Simulation summary

At the r2SCAN on r2SCAN+rVV10 geometries level, the reaction Si-C + HCl → Si-Cl + H-C of one molecule with one Si-C bond in hydrogenated amorphous silicon carbide (SiC:H) with 42% H (modelled as Si40C44H60) (at one 1.95 Å bond picked as typical, with the attacked Si bonded to 1 H and 3 C, and the leaving C to 4 Si at angles of 108°, 109° and 110° to the bond) (remark: not checked against measurements; the glass is a bond-switching model) shows an energy of the molecular precursor state relative to the gas-phase molecule plus the empty glass of 0.99 eV.